Simulation summary

transition-state theory on optB88-vdW//r²SCAN+rVV10 run on amorphous HfO₂ with 6.7 OH/nm², reaction aniline → aniline* (which only swaps a proton with the surface), lateral cell area 1.19 nm², under 10 Pa of gas (remark: r2SCAN+rVV10 missed its lab check on sticking probabilities; one patch of a glass that a learned potential made; the saddle may be that of another motion; the step only swaps a proton, and leaves the molecule whole; with estimated vibrations) finished: Ea(from adsorbed state, 250 °C) in the Arrhenius rate law = 1.13 eV, base-10 logarithm of the unimolecular rate constant from the adsorbed state in s⁻¹ at 250 °C = 2.2, log10 of the forward turnover frequency in s⁻¹ at 250 °C, neglecting the reverse reaction = 0.8
PBEsol on HSE06 geometries run on 4H-SiC, boron-on-carbon substitution (BC), 4H polytype, charge +1, spin 1, on the quasi-cubic site of C, about Cs symmetry, nucleus: C with 4 Si at 1.89 to 1.90 Å, 3.08 Å from the atom with the most spin, mean of 2 alike (remark: the ground state is unsure) finished: ¹³C isotropic hyperfine parameter a_iso = 4.17 MHz, anisotropic ¹³C HFC A_aniso (A∥ = A_iso + 2A_aniso) = 4.11 MHz, spin density integrated over the atom's Voronoi cell = 0.092 electrons
r²SCAN+rVV10 run on 4-layer stack of H-MoTe2 in AbA BcB AbA BaB stacking, stacking written from the bottom layer up, anion sites capitalized (remark: not checked against measurements) finished: valence band maximum at the Γ point with respect to the top-surface vacuum level = -4.974 eV, contribution of layer 1 from the bottom to the valence band maximum = 11 %, contribution of layer 2 from the bottom to the valence band maximum = 46 %, contribution of layer 3 from the bottom to the valence band maximum = 35 %, contribution of layer 4 from the bottom to the valence band maximum = 7 %, CB edge position (0.60 of the way from the zone centre to K) vs. top vacuum level = -3.963 eV
ωB97M-V//ωB97X-D3(BJ) run on the gas-phase dissociation ZnEt2(OH2) → ZnEt(OH2) + C2H5 (remark: not checked against measurements) finished: 0 K bond dissociation energy = 2.92 eV
r²SCAN with semicore states run on a-InGaZnO (In:Ga:Zn = 2:1:3), O atom (bonded to 2 In and 2 Zn at 1.94 to 2.28 Å), quenched structure 1, no defects (remark: such values missed their lab check; a learned potential made the glass) finished: ¹⁷O C_Q = 1.55 MHz
HSE06-D3(BJ)//r²SCAN+rVV10 run on amorphous Si₃N₄ surface with 4.3 NH₂ nm⁻² and 4.3 NH nm⁻², reaction Mo(CO)6 → Mo(CO)5* + CO at a full inhibitor layer of 2,2,6,6-tetramethyl-3,5-heptanedione (enol) (bound by Hthd + NH2* → C11H19O2* + NH3; 1.7 per nm²), less one molecule per cell,, A = 1.16 nm² per cell (remark: not checked against measurements; its edge-sharing tetrahedra may be unusually reactive; one patch of a glass that a learned potential made; the reference layer relaxed to a lower form; the slab has a lower form) finished: apparent barrier (transition state vs. separated reactants) = 0.48 eV, activation energy from the adsorbed state = 1.23 eV, change in transition-state energy on inhibition, inhibited minus uninhibited, most favourable site on each surface = -0.01 eV, reaction energy from the separated reactants to the adsorbed products = 0.08 eV, reaction energy to the fully separated products, referenced to the separated reactants = 0.21 eV
optB88-vdW//r²SCAN+rVV10 run on amorphous SiO₂ with 4.1 OH/nm², WCl5 adsorbed, A = 1.45 nm² per cell (remark: not checked against measurements; one patch of a glass that a learned potential made; the slab has a lower form) finished: non-dissociative adsorption energy (negative if bound) = -1.15 eV
r²SCAN with a full core hole run on amorphous ternary oxide containing indium and gallium in a mole ratio of 3 to 1, O atom (of a hydroxyl; neighbours In at 2.23 Å (which has 6 O), In at 2.25 Å (6 O), In at 2.36 Å (6 O); H at 0.989 Å; 0.99 Å from the defect) at interstitial H (charge +1; as a hydroxyl; nearest metals In at 2.6 Å, In at 2.7 Å, In at 2.8 Å, In at 2.9 Å and In at 3.0 Å), 1 eV broadening applied, energy calibrant: measured ZnO peak (remark: not checked against measurements; a learned potential made the glass; includes a lasting rearrangement of the glass) finished: O K-edge absorption intensity at the top of peak 1 of 2 (as a cross section) = 0.69 Mb, σ_abs at O K-edge peak 2 of 2 = 1.33 Mb
GGA-PBEsol run on zincblende InP, migration of the N_{P}–V_{P} pair, path: the lowest for long-range travel, charge +1 (remark: a rival form or path lies close; the same calculation in r2SCAN missed its lab check) finished: migration volume (positive if pressure raises the barrier) = 7.3 Å³, rate of change of the diffusion barrier with equibiaxial tensile strain in the (001) plane, lowest value over orientations = -53 meV/%, dE_m/dε for in-plane biaxial strain, (001) plane (ε > 0 in tension, max. over orientations) = 17 meV/%, min. dE_m/dε over orientations (uniaxial stress ∥ [110], tensile ε > 0) = -93 meV/%, max. dE_m/dε over orientations (uniaxial stress ∥ [110], tensile ε > 0) = 47 meV/%
r²SCAN run on H interstitial near the amorphous SiO₂/amorphous InGaZnO₄ interface, on the a-InGaZnO₄ side, 6.0 Å from interface 2, bonds: 1 O at charge +1, 1 In and 1 Zn at charge -1 (remark: one site in one model; one charge is only metastable; not converged with the cell's size; the same calculation in HSE06 missed its lab check) finished: thermodynamic transition level ε(+1/-1) relative to the valence band maximum of amorphous InGaZnO₄ = 2.69 eV
PBE0-D3(BJ)/SMD//B3LYP-D4 run on Si–N bond cleavage in the silicon oxynitride cluster model Si(OSiH₃)₂(NH₂)-NHSiH₃ by F⁻ in aqueous solution, with 3 extra explicit water molecules and 1 M etchant, via an associative route (remark: this method missed its lab check; the change with temperature is unreliable; ωB97M-V's Si-N barriers are far below those from measured etch rates) finished: decadic logarithm of the Eyring–Polanyi rate per bond in s⁻¹ at 80 °C with etchant at 1 mol dm⁻³ = -2.1
PBEsol + Boltzmann transport run on fcc Cu(111) roughened by 0.25 monolayer of its own atoms on random lattice sites, mean of 2 samples, 89 Å² surface cell (remark: the same calculation in r2SCAN missed its lab check) finished: 1 − p, with p the Fuchs specularity parameter (0 for specular reflection) = 0.534, surface-scattering contribution to the resistivity–thickness product per surface, thick-film limit = 6.17 μΩ cm nm
transition-state theory on optB88-vdW//r²SCAN+rVV10 run on pristine Mo(110), tris(dimethylamino)(methyl)silane adsorbed, lateral cell area 1.12 nm², under 10 Pa of gas (remark: not checked against measurements) finished: log10(θ) at adsorption-desorption equilibrium for the intact molecule, 250 °C, reactions ignored = -4.0
transition-state theory on ωB97M-V//PBE0-D3(BJ) run on gas-phase reaction LaEt3 + NH3 → LaEt2(NH2) + C2H6 (remark: not checked against measurements; the reactants first form a complex; the barrier from the reactants' complex may be much higher) finished: log10(k_obs/s⁻¹) under pseudo-first-order conditions, 100 Pa co-reactant, 200 °C = 5.9, log10(k_obs/s⁻¹) under pseudo-first-order conditions, 100 Pa co-reactant, 300 °C = 5.4, log10(k_obs/s⁻¹) under pseudo-first-order conditions, 100 Pa co-reactant, 400 °C = 5.2
PBEsol + Boltzmann transport with a constant mean free path run on YPd2Sn (space group Fm-3m), r2SCAN structure (remark: not checked against measurements; the lattice has imaginary phonons at 295 K in one or more functionals) finished: Δρ⊥/ρ0 (orbital, averaged over three axes, Bλ = 100 T·nm) = 1.6 %, Δρ⊥/ρ0 (orbital, averaged over three axes, Bλ = 1000 T·nm) = 43 %, longitudinal Lorentz-force magnetoresistance Δρ/ρ0 (three-axis mean, B × mean free path = 100 T nm) = 1.2 %, longitudinal Lorentz-force magnetoresistance Δρ/ρ0 (three-axis mean, B × mean free path = 1000 T nm) = 27 %
PBEsol ΔSCF on r²SCAN+rVV10 geometries run on bare Si₀.₅Ge₀.₅(100) slab with surface dimers buckled in a p(2 × 2) pattern, surface Si atom (bonded to 3 Ge, and to O of the adsorbate; 0.5 Å below the adsorbate-free surface's top heavy atom) beside intact adsorbed hexafluoroacetylacetone (enol), at a coverage of 0.82/nm² (remark: its lab check passed, but had no case like this; one random arrangement of the alloy) finished: EB(Si 2p3/2) (adsorbate-free surface E_vac = 0, calibrated to one experimental line) = 105.01 eV, binding energy offset of the silicon 2p3/2 photoemission peak from the substrate's own peak = 0.72 eV